First-principles data

According to r2SCAN on HSE06 geometries, the (W_Hf–Ca_Hf) defect complex in monoclinic HfO2 (charge -2, spin 1, about C1 symmetry, nucleus: O with 1 W at 1.97 Å, 1 Hf at 2.00 Å and 1 Ca at 2.34 Å, 1.97 Å from the atom with the most spin) (remark: in a test radical the isotropic part was over 25% off the all-electron value) has an a_iso(¹⁷O) of -2.81 MHz and an A_dip(¹⁷O) (A∥ = A_iso + 2A_dip) of -2.65 MHz.